First-principles data

r2SCAN+U run on LuFe4Hf3O12 (space group #1) finished: mass density = 7.93 g/cm³, energy above the lowest-energy combination of other phases = 66 meV per atom
r²SCAN run on Na2CuF4 (space group P21/c) finished: mass density = 3.67 g/cm³, energy above the lowest-energy combination of other phases = -16 meV per atom, E_coh = 3.88 eV per atom
r²SCAN run on NaLi2NbO4 (space group #7), NSP calculation finished: mass density = 3.20 g/cm³, E_coh = 5.27 eV per atom
r2SCAN+U run on Na5Fe3O8 (space group #35) finished: mass density = 4.00 g/cm³
r2SCAN+D4 run on SiH2Br2 (space group #11) finished: mass density = 2.51 g/cm³, energy above the lowest-energy combination of other phases = 1 meV per atom
r2SCAN+rVV10 run on NiF2 (space group #166) finished: mass density = 4.80 g/cm³, energy above the lowest-energy combination of other phases = 98 meV per atom, E_coh = 4.41 eV per atom [experimental value: NiF2 (P42/mnm): cohesive energy = 4.26 eV per atom (heats of formation); NiF2 (rutile, P42/mnm): density = 4.815 g/cm³ (300 K, X-ray density)]
GGA-PBE run on ErB3O6 (space group #146) finished: mass density = 6.00 g/cm³
r²SCAN run on RbPdAuCl4 (space group #14) finished: mass density = 4.51 g/cm³, energy above the lowest-energy combination of other phases = 37 meV per atom, E_coh = 2.95 eV per atom
GGA-PBE run on Ta3Al2 (space group #127), NSP calculation finished: mass density = 11.66 g/cm³, E_coh = 6.48 eV per atom, D(EF) = 0.30 per eV per atom
r²SCAN run on CoCrO(PO4) (space group #15) finished: mass density = 4.30 g/cm³, E_coh = 5.37 eV per atom
r²SCAN run on K2CuFeF6 (space group #225) finished: mass density = 3.77 g/cm³, energy above the lowest-energy combination of other phases = 53 meV per atom, D(EF) = 0.61 per eV per atom
r2SCAN+rVV10 run on NiCr2S4 (space group P21/m) finished: mass density = 4.35 g/cm³, energy above the lowest-energy combination of other phases = 49 meV per atom, E_coh = 4.39 eV per atom, D(EF) = 0.10 per eV per atom
r²SCAN run on Zr3Ti3P2S4 (space group #156) finished: mass density = 5.01 g/cm³, E_coh = 5.71 eV per atom, D(EF) = 0.571 per eV per atom
GGA-PBE run on Zr2CH (space group P3m1) finished: mass density = 6.12 g/cm³, energy above the lowest-energy combination of other phases = -40 meV per atom, E_coh = 6.35 eV per atom, D(EF) = 0.62 per eV per atom
r²SCAN run on LaAlTiO5 (space group #12) finished: mass density = 5.61 g/cm³, energy above the lowest-energy combination of other phases = 98 meV per atom, E_coh = 6.74 eV per atom
r²SCAN run on Hf2Co3NiSi4 (space group P-4m2), no spin finished: mass density = 8.91 g/cm³, E_coh = 5.72 eV per atom, D(EF) = 0.60 per eV per atom